With AM05+U, we obtain for cubic Ba2IrZnO6 (Fm-3m) (under 12 GPa pressure) (remark: not the ground state) a net magnetization of 0.2 μB/atom. With BEEF-vdW, we obtain for tetragonal ordered Fe3Sn0.5Ge0.5 (P4/mmm) a net magnetization of 1.7 μB/atom. With HISS, we obtain for rhombohedral MgRhF6 (R-3) a net magnetization of 0.1 μB/atom. With GGA-PBEsol, we obtain for trigonal SrMn2Sb2 (P-3m1) ((0001)-plane biaxial strain: -2%) (remark: not the ground state) a net magnetization of 1.3 μB/atom. Calculations on tetragonal NdIrSi3 (I4mm) (in the NdCoSi3 lattice) with r2SCAN meta-GGA yield a net magnetization of 0.6 μB/atom. With r2SCAN meta-GGA, we obtain for tetragonal WFe2Ni (P4/mmm) a net magnetization of 0.5 μB/atom. Calculations on ZrVBr6 (P-31m) (at 1.5 GPa) with PBEsol+SOC yield a net magnetization of 0.0 μB/atom. Calculations on tetragonal TiPtCu2 (P4/mmm) (in the HfPtCu2 lattice) with BLYP yield a net magnetization of 0.3 μB/atom. Calculations on tetragonal FePdPt2 (P4/mmm) with GGA-PBEsol yield a net magnetization of 1.1 μB/atom. With PBEsol+SOC, we obtain for Sr2LaRuO6 (R-3) (remark: not the ground state) a net magnetization of 0.3 μB/atom. Calculations on orthorhombic MnLi5 (Cmmm) with PBEsol+SOC (remark: not the ground state) yield a net magnetization of 0.7 μB/atom. With HSE06 hybrid DFT, we obtain for LiCo2GaSe4 (I-42m) a net magnetization of 0.0 μB/atom.